{"compound": "Zr₃Fe₂Zn₃", "space_group": "P-62m, no. 189", "method": "DFT-r2SCAN", "mean net atomic charge of Zr from Bader analysis [e]": 1.34, "mean net atomic charge of Fe from Bader analysis [e]": -1.07, "mean net atomic charge of Zn from Bader analysis [e]": -0.63}
{"compound": "Ba3(SH)4S", "space_group": "P-3m1", "method": "r2SCAN+rVV10", "Ba 5p orbital occupancy per atom": 6.0, "occupied Ba 5p band center relative to the valence band maximum [eV]": -11.54, "H 1s orbital occupancy per atom": 0.6, "occupied H 1s band center relative to the valence band maximum [eV]": -5.54, "S 3p orbital occupancy per atom": 5.1, "occupied S 3p band center relative to the valence band maximum [eV]": -1.23}